With r2SCAN, we obtain for As4 Fe4 Ti2 Zr1 (#6) a density of states at the Fermi energy of 0.40 per eV per atom.

With r2SCAN, we obtain for Al5 Co1 Mn1 (#123) a free-carrier plasma energy without interband screening of 5.16 eV, a lowest unscreened intraband plasma energy over electric-field directions of 4.97 eV, a ħω of the lowest plasmon of 17.20 eV, a plasmonic quality factor −ε1/ε2 at 633 nm of 0.03, a solar absorptance of an opaque sample of 43 % and a daylight transmittance of a 10 nm film of 24 %.

With r2SCAN, we obtain for ScHfBi (I4/mmm) an imaginary dielectric function ε2 (interband only) at 3 eV of 14 and an imaginary dielectric function ε2 (interband only) at 5 eV of 11.

Calculations on EuOI (P4/nmm) with r²SCAN+rVV10 yield an imaginary dielectric function ε2 (interband only) at 0.5 eV of 6.3, an imaginary dielectric function ε2 (interband only) at 0.75 eV of 4.2, an imaginary dielectric function ε2 (interband only) at 1 eV of 2.4, an imaginary dielectric function ε2 (interband only) at 1.25 eV of 1.5, an imaginary dielectric function ε2 (interband only) at 1.5 eV of 1.0 and an imaginary dielectric function ε2 (interband only) at 2 eV of 0.32.

With r²SCAN+rVV10, we obtain for Cd1 Cl8 Li2 Pu1 (#10) a mean atomic volume of 24 Å^3/atom.

With r²SCAN+rVV10, we obtain for K2 O7 Tl12 (#147) an average QTAIM charge of K of 0.81 e, an average QTAIM charge of Tl of 0.57 e and an average QTAIM charge of O of -1.20 e.

With r²SCAN+U, we obtain for Br3 Ce1 K1 (#12) an electron effective mass mn* (density of states) of 5.3 m0, an effective density of states for electrons at T = 300 K of 3.1e+20 per cm³, a separation between the lowest conduction band and the next one of the same spin of 0.00 eV, an energy separation to the opposite-spin conduction band minimum of 0.03 eV, a mh of 5.9 m0 and a hole density-of-states effective mass of 3.5 m0.

With r2SCAN, we obtain for Al9 Ca1 Mg2 (#166) a bulk modulus of 68 GPa.